formula & symmetry & case & functional & remark & result \\
\hline
TaBr$_5$ + HI → TaBr$_4$I + HBr (gas-phase protonolysis) & - & - & ωB97M-V//ωB97X-D3(BJ) & - & Eckart tunneling factor at the highest transition state (100 °C) 1.2; Eckart tunneling factor at the highest transition state (200 °C) 1.1; Eckart tunneling factor at the highest transition state (300 °C) 1.1; Eckart tunneling factor at the highest transition state (400 °C) 1.1 \\
wurtzite BeO & P63mc & P on O's site & r2SCAN with HSE06 band edges & an unsure finite-size correction; the host's gap may be too narrow; this method missed its lab check & transition level above valence band (+5/+2) 2.46 eV; transition level below conduction band (+5/+2) 7.10 eV \\
amorphous Ga-Zn oxide (Ga:Zn = 1:2) & - & O atom (bonded to 1 Ga and 3 Zn; 3.85 Å from the defect) at interstitial H (charge -1; as H on metal; nearest metals Zn at 1.7 Å, Zn at 1.7 Å, Zn at 2.6 Å, Ga at 2.6 Å and Zn at 3.4 Å) & LAK on r2SCAN geometries & such values missed their lab check; a learned potential made the glass; usually not the lowest form at this charge; the sign means little, as η is near 1 & quadrupole coupling C_Q of ¹⁷O -3.61 MHz \\
CH$_3$CH(CH$_3$)OH* → CH$_3$CH(CH$_3$)O* + H* on the Si-terminated C54-TiSi$_2$(111) surface & - & - & harmonic transition-state theory on rev-vdW-DF2 & this method missed its lab check on barriers & log10 of the forward rate constant in s⁻¹ (200 °C) 9.6; log10 of the forward rate constant in s⁻¹ (300 °C) 10.1; log10 of the forward rate constant in s⁻¹ (400 °C) 10.4; log10 of the backward rate constant in s⁻¹ (300 °C, per site at unit coverages) 2.5; log10 of the reaction probability per collision from the gas (300 °C) -1.7 \\
gas-phase reaction ZrI(OMe)3 → Zr(OMe)3 + I & - & - & a collision-limit estimate on PBE0-D3(BJ) & not checked against measurements & log10 of an upper bound on the high-pressure rate constant in s⁻¹ (200 °C) -21.6; log10 of an upper bound on the high-pressure rate constant in s⁻¹ (300 °C) -14.7; log10 of an upper bound on the high-pressure rate constant in s⁻¹ (400 °C) -9.9 \\
oxygen vacancy in amorphous In–Ga–Zn–O (In:Ga:Zn = 1:4:1) & - & sample #7 (174 atoms), Fermi level at the CBM, relative to ½O$_2$ & HISS & a learned potential made the glass; not checked against measurements & formation energy at the most stable site (charge +2) 4.00 eV; formation energy at the most stable site (charge 0) 3.27 eV \\
reaction H2* + Br* → HBr* + H* on Al-terminated γ-TiAl(110) & - & - & r2SCAN+rVV10//rev-vdW-DF2 & the same calculation in rev-vdW-DF2 missed its lab check; only an estimate, as no saddle converged; the slab's lower magnetic state isn't used & activation barrier from the separately adsorbed reactants 1.56 eV \\
Ge-Ge bond breaking by HF in aqueous germanium etching (cluster model GeH$_2$F-GeH$_3$) & - & plus 3 explicit H2O, etchant conc. 1 M, proceeding associatively & ωB97M-V/SMD//B3LYP-D4 & this method missed its lab check; the change with temperature is unreliable; ωB97M-V's barriers for Ge and SiGe are far above those from measured etch rates & Gibbs energy barrier at 80 °C (largest rise from the reactants or any minimum reached first) 146.2 kJ/mol; log10 of the Eyring rate per bond in s⁻¹ (80 °C, 1 mol/L of etchant) -8.8 \\